Calculated properties

[r2SCAN+rVV10] monoclinic RbKCuCl4 (space group P21/m, no. 11): hole effective mass mh* at 16° from the (001) normal = 30 m_e, hole effective mass mh* at 16° from [100] = 44 m_e